Computed values

1. Fe$_6$PtAu [P4/mmm, tetragonal], under uniaxial strain of +1.5% in the [110] direction: PBEsol unit-cell edge length a 3.730 Å, cell length c 7.280 Å, mass density 11.92 g/cm^3, mean distance to the closest neighbouring atom 2.596 Å, shortest center-to-vertex distance in the Au coordination polyhedron 2.622 Å, longest Au–neighbour distance in the first coordination sphere 2.654 Å